Computed values

1. Au3O2 [#166]: r2SCAN meta-GGA cell parameter a 6.568 Å, c 6.610 Å, calculated density 12.57 g/cm3, mean nearest-neighbour (NN) spacing 2.022 Å, average distance d_avg from Au to the 2 nearest atoms 2.022 Å
2. Au5Se [P-62m]: r2SCAN meta-GGA ρ × λ parallel to the c axis 14.90 10⁻¹⁶ Ω m²
3. RuAl5 [#140]: r2SCAN+rVV10 N(E) within ~0.4 eV of EF 0.418 states/eV per atom
4. Y2H2SeS3 [#6], -1.5% strain applied along the [010] axis: DD-r2SCANH calculated smallest direct gap 3.836 eV
5. GeBrI [#12]: vdW-DF calculated smallest direct gap 2.270 eV
6. Cu2SbNS8 [C2]: HSE06+D3(BJ) (remark: without LO-TO splitting) highest optical phonon frequency at Γ 761 cm⁻¹
7. BF2 [#14], P = 4 GPa: rVV10 calculated band-gap energy 4.8 eV
8. ZrSnO4 [I-4m2], +2.4% biaxial strain in the (001) plane, other dimensions held: GLLB-SC calculated band-gap energy 5.5 eV
9. YSi2 [P6/mmm], +3.6% uniaxial strain along [1-100]: GGA-PBEsol (remark: doubtful) total energy per atom referenced to zero strain -6.353 meV/atom
10. ordered Hf0.5Zr0.5O2 [#65], P = 9 GPa: revM06 calculated band-gap energy 7.6 eV
11. PdAl2 [Fm-3m], +1.2% biaxial strain in the (001) plane: PET-MAD-S 1.6 (machine-learned potential) volume 17 Å3/atom
12. TaPdCu4 [#216]: PET-OMat-S (machine-learned potential) min. optical phonon freq. at Γ (imag. as negative) 88.93 cm⁻¹
13. NbTiSi4 [#38]: PET-OMat-S (machine-learned potential) min. optical phonon freq. at Γ (imag. as negative) 147.7 cm⁻¹
14. double antiperovskite Li6OSI2: PBEsol+D3(BJ) volume 16 Å3/atom
15. Ba2H3I [#164]: r2SCAN meta-GGA volume 24 Å3/atom
16. HfZrMoIr [#99]: r2SCAN meta-GGA calculated band-gap energy 0.0 eV